Computed values

DFT-r2SCAN gives AlNbO4 [C2/c] (remark: doubtful) a conduction-band effective mass of 4.51 mₑ.
DFT-HSE06 predicts that AgAsO3 [#12] has a conduction-band effective mass of 0.30 mₑ.
DFT-PBEsol predicts that Cu4Ac4O4SeS3 [#107] has a conduction-band effective mass of 0.45 mₑ.
TPSS gives OsBeSi [#107] a conduction-band effective mass of 0.52 mₑ.
mBEEF gives Ag2CaSe2 [#164] a conduction-band effective mass of 0.16 mₑ.
r2SCAN+SOC predicts that HgMg2Se3 [#9] has a conduction-band effective mass of 0.18 mₑ.
r2SCAN+D3(BJ) predicts that Sn2HfS3Se3 [#146] has a conduction-band effective mass of 0.50 mₑ.
r2SCAN+D3(BJ) predicts that GaRbPH [#156] has a conduction-band effective mass of 0.17 mₑ.
DFT (LDA) predicts that fluorite CaF2 has a conduction-band effective mass of 0.55 mₑ.
DFT-r2SCAN predicts that Ag3Rb2KO6 [#10] has a conduction-band effective mass of 0.79 mₑ.
MGGAC gives ordered As2Te0.5S2.5 [#8] (remark: doubtful) a conduction-band effective mass of 0.51 mₑ.
rVV10 predicts that a sheet of CdI2-type SiS2 [P-3m1] (1 layer) has a conduction-band effective mass of 0.28 mₑ.
MS0 predicts that AgInBaSSe2 [#63] has a conduction-band effective mass of 0.15 mₑ.
mBEEF gives CdGeTeO6 [#149] a conduction-band effective mass of 0.29 mₑ.
DFT-r2SCAN predicts that HgCd2SSe2 [#36] has a conduction-band effective mass of 0.07 mₑ.
DFT-PBEsol gives Cs4RhO4 [I4/m] (remark: not the ground state; doubtful: the gap is so narrow that the bands may be inverted) a conduction-band effective mass of 2.75 mₑ.
r2SCAN+rVV10 gives a free-standing 2D crystal of ZrSnO3 [#148] (2 layers) a conduction-band effective mass of 1.79 mₑ.
DFT-PBEsol gives Na2KH3Cl6 [#12] a conduction-band effective mass of 0.46 mₑ.
DFT-PBEsol predicts that Cd4HgS4Te [Imm2] (remark: doubtful: the gap is so narrow that the bands may be inverted) has a conduction-band effective mass of 0.05 mₑ.
r2SCAN+rVV10 gives ordered Cd0.6Zn0.4Te [#8] a conduction-band effective mass of 0.09 mₑ.
mTASK predicts that RbBr2Cl [#8] (remark: doubtful) has a conduction-band effective mass of 1.17 mₑ.
HSEsol predicts that Hg2Zn2SeTe3 [P3m1] (remark: doubtful: the gap is so narrow that the bands may be inverted) has a conduction-band effective mass of 0.04 mₑ.
HSE06+D3(BJ) predicts that ordered InTe0.25Se0.375S0.375 [#8] has a conduction-band effective mass of 0.14 mₑ.
MS2 predicts that AgNaC2 [#123] has a conduction-band effective mass of 0.37 mₑ.
DFT-r2SCAN gives PbZr2Sr3O9 [#164] a conduction-band effective mass of 0.65 mₑ.
DFT-r2SCAN predicts that PbHg4Se5 [Imm2] has a conduction-band effective mass of 0.49 mₑ.
DFT-PBEsol predicts that Ga2Al3N5 [Imm2] has a conduction-band effective mass of 0.25 mₑ.
DFT-r2SCAN predicts that Cd2SrK2O4 [#12] has a conduction-band effective mass of 0.47 mₑ.
TASK predicts that IrCoCu2S4 [#6] (remark: doubtful) has a conduction-band effective mass of 0.56 mₑ.
HISS gives PbO [P63mc] a conduction-band effective mass of 0.52 mₑ.
SCAN+rVV10 predicts that CsRbH2Br2Cl2 [C2] has a conduction-band effective mass of 0.40 mₑ.
SCAN+rVV10 gives CsAsH2 [#8] a conduction-band effective mass of 0.46 mₑ.